| crystal | system | theory | remark | Bader effective charge of the Sr being attacked [e] | leaving O Bader charge [e] | Bader effective charge of the Cl atom originating from the molecule [e] | Bader charge of the transferred hydrogen [e] |
|---|---|---|---|---|---|---|---|
| a-SrTiO3 | reaction Sr-O + HCl → Sr-Cl + H-O of one molecule with one Sr-O bond, at one 2.48 Å bond picked for a low transition state, with the attacked Sr bonded to 7 O, and the leaving O to 1 Ti and 3 Sr at angles of 96°, 98° and 156° to the bond, in the product | r²SCAN+rVV10 | a learned potential made the glass; other bonds change too; the molecule falls apart with no barrier; the attacked bond doesn't fully break | 1.65 | -1.38 | -0.81 | 0.62 |